DFT results

- monoclinic HfO2, N(O)-Li(i), charge -1, spin 1/2, on the O site with 4 Hf at a mean 2.20 Å, about C1 symmetry, nucleus: Hf with 7 O at 2.04 to 2.26 Å, 5.76 Å from the atom with the most spin: hybrid DFT (HSE06) (remark: hardly checked against measurements for such a metal; this charge is never the stable one; the orbital term is left out, and may be large; the isotropic part lacks core polarization) isotropic component of the ¹⁷⁷Hf hyperfine tensor 16.2 MHz, ¹⁷⁷Hf anisotropic hyperfine parameter b (A∥ = a + 2b) -0.54 MHz